DFT results

Q: What does Meep, on r²SCAN give for MnNi$_{4}$Ga$_{3}$ in R-3m?
A: The dense-line contrast of the mask is 94.7 % and the mask's best-focus shift between two pitches is 5.9 nm.